compound; symmetry; system; theory; remark; result
AlH4KO14P4(010) surface; P-1; outermost layer a half-occupied layer of KH2, subsurface O, from the bulk band edges; r²SCAN+rVV10; -; electron affinity 0.1 eV
wurtzite GaN; P6_3mc; Ga vacancy defect adjacent to a substitutional S impurity at the N site; r²SCAN; S_N–v_Ga can rearrange into a lower defect; "(1+/0) donor level above the valence band 0.63 eV; (0/1-) acceptor level above the valence band 1.00 eV; (1-/2-) double acceptor level above the valence band 1.39 eV"